Si(100)-(2×1), with one NH2 and one H on each dimer, and every NH2 on the same side of the row versus methylated amorphous SiO2 (a model of SiOCH), with 2.8 Si-CH3 and 1.4 OH per nm², initial uptake of tricarbonyl(2,3-dimethylbutadiene)ruthenium with no inhibitor, precursor gas at 10 Pa | transition-state theory on ωB97M-V//r²SCAN+rVV10 (no better than guessing on published processes) (remark: r2SCAN+rVV10 missed its lab check on sticking probabilities; first steps on ideal surfaces, not a film's selectivity; one patch of a glass that a learned potential made; the slab may have a lower form; this approach missed its lab check on selectivity; uptake on SiOCH may be too low) | log10 of the uptake rate on nitrided Si over that on SiOCH (150 °C) -4.0